First-principles data

Q: What does CCSD(T)//ωB97X-D3(BJ) give for the gas-phase dissociation NEt3 → CH3CH2N(CH2)CH2CH3 + CH3 (parent molecule: triethylamine) (remark: not checked against measurements)?
A: The bond dissociation energy at 0 K is 3.37 eV.